Calculated properties

At the LAK on r2SCAN geometries level, an H atom (of a hydroxyl; nearest O at 0.989 and 1.72 Å; its O has Zn at 1.90 Å (which has 4 O), In at 2.15 Å (5 O)) at interstitial H (charge -1; as a hydroxyl; nearest metals Zn at 2.6 Å, In at 2.8 Å, In at 2.8 Å, Zn at 2.9 Å and Zn at 3.1 Å) in amorphous InGaZnO4 of low density (4.75 g/cm³) (remark: such values missed their lab check, which had only other elements; a learned potential made the glass; it may ionize in a larger cell; metals trap two of the electrons, and in HSE06 such forms are almost never as stable as charge +1) shows a ²H NMR quadrupolar coupling parameter C_Q of 0.216 MHz and an asymmetry η_Q of the quadrupole coupling tensor of 0.09.